Calculated properties

AbC CbA-stacked PtSSe/PtS2 heterobilayer with PtSSe on top, ordered Se-Pt-S from the bottom, anion positions in capital letters, lowest plane first, strained to remove the lattice mismatch by HSE06-D3(BJ) on r²SCAN+rVV10 geometries (remark: not checked against measurements; sensitive to the layer spacing, which this method didn't relax) → E_tot − E_tot(AbC AcB stacking) 181.86 meV per unit cell